First-principles data

Calculations on the reaction Ru(EtCp)2* + O* → Ru(EtCp)* + cyclo[C(CH2CH3)(O)CHCHCHCH]* on Ru(0001) precovered with 5.0 O per nm² (1.59 nm² of surface per periodic cell) with rev-vdW-DF2 (remark: this method missed its lab check on clean surfaces' barriers; DFT didn't follow the whole path) yield an energy barrier measured from the isolated adsorbed reactants of 2.19 eV. With rev-vdW-DF2, we obtain for c-[CCH$_2$CH$_2$CHCH(O)CH$_2$CH$_2$CH]* + O* → c-[CCCH$_2$CH$_2$CH(O)CHCH$_2$CH$_2$]* + OH* on Ir(211) (remark: this method missed its lab check) an energy barrier measured from the isolated adsorbed reactants of 1.66 eV. Calculations on the reaction CHC(O)CHC(C)O* + O* → CC(O)CHC(C)O* + OH* on Rh(211) with optB88-vdW//rev-vdW-DF2 (remark: the same calculation in rev-vdW-DF2 missed its lab check) yield an energy barrier measured from the isolated adsorbed reactants of 1.30 eV. Calculations on the reaction cyclo[C(CHCH)CHCHCHCHCH]* + O* → cyclo[C(CHC)CHCHCHCHCH]* + OH* on Mo(111) with r2SCAN+rVV10//rev-vdW-DF2 (remark: the same calculation in rev-vdW-DF2 missed its lab check) yield an energy barrier measured from the isolated adsorbed reactants of 0.68 eV. Calculations on the reaction Cu(hfac)(cod)* + H* → Cu(cod)* + Hhfac* on Cu(111) (Hhfac: hexafluoroacetylacetone (enol), cod: 1,5-cyclooctadiene, hfac: hexafluoroacetylacetonate) with RPBE//rev-vdW-DF2 (remark: DFT didn't follow the whole path) yield an energy barrier measured from the isolated adsorbed reactants of 0.97 eV. With RPBE//rev-vdW-DF2, we obtain for the surface step Si$_3$H$_8$* + Cl* ⟶ SiH$_3$SiH$_2$SiH$_2$* + HCl* on TaSi$_2$(10$\bar{1}$2) terminated by Si (remark: only an estimate, as no saddle converged) an energy barrier measured from the isolated adsorbed reactants of 0.78 eV.